DFT results

[hybrid DFT (HSE06)] In3Al2P3Sb2 (R3m), +1.5% shear strain between [11-20] and [0001]: theoretical band gap = 0.23 eV
[HISS] SrCa2Al2As4 (C2/m): theoretical band gap = 1.17 eV
[hybrid DFT (HSE06)] rock-salt gallium mononitride (Fm-3m, #225): theoretical band gap = 1.94 eV; vs measured: GaN (P63mc): band gap = 3.39 eV (300 K)
[r2SCAN+D4] tetragonal barium dioxide (I4/mmm, #139): theoretical band gap = 2.74 eV
[DD-r2SCANH] AlGeO3 (P-31m, #162), at p = 10 GPa: theoretical band gap = 7.24 eV
[vdW-DF3-opt1] Ga5AlAs6 (C222, #21): theoretical band gap = 0.50 eV
[HISS] NaLi3Be2Te4 (Cm): theoretical band gap = 3.03 eV
[PBEsol+SOC] LaRu2In2B (P4/mmm): theoretical band gap = 0.00 eV